Computed values

| compound | symmetry | method | remark | formation energy [eV per atom] |
|---|---|---|---|---|
| VWTaO₆ | P4₂nm, #102 | GGA-PBEsol | not the ground state; doubtful | -2.38 |